DFT results

When BaIr$_2$Sn$_2$ (No. 139) (no spin) is calculated with r2SCAN, the volume is 24 Å³ per atom.